Calculated properties

[PBE] CdSiO3 in #167: lowest optical phonon frequency at Γ (imaginary shown as negative) = 102.9 cm^-1, one-third of the trace of the high-frequency dielectric tensor = 4.344, polarization-averaged long-wavelength refractive index = 2.084, signed birefringence (nε − nω) = -0.022 [experiment: CdSiO3 (orthorhombic): refractive index = 1.739 (at 589 nm)]
[MACE-MPA-0+D3(BJ) (machine-learned potential)] cubic Ag2O in #224, -1.6% biaxial strain in the (001) plane: lowest optical phonon frequency at Γ (imaginary shown as negative) = 24.48 cm^-1
[PET-OMat-S (machine-learned potential)] Ga5AlN5Sb in P3m1: lowest optical phonon frequency at Γ (imaginary shown as negative) = 37.22 cm^-1
[PBE] ScGaO3 in #161: lowest optical phonon frequency at Γ (imaginary shown as negative) = 156.3 cm^-1